trigonal GaAlBi<sub>2</sub> [P3m1], under uniaxial strain of -1.5% in the [0001] direction; DFT (PBE); volume: 33.0 Å³ per atom
hexagonal TlGaSeTe [P-6m2]; PBE+D3(BJ); volume: 30.2 Å³ per atom
orthorhombic AlTaRuCo<sub>5</sub> [Pmm2]; DFT (PBEsol); volume: 11.6 Å³ per atom
rhombohedral SnSiGe<sub>2</sub> [R3m], under uniaxial strain of -0.8% in the [0001] direction; revTPSS; volume: 25.0 Å³ per atom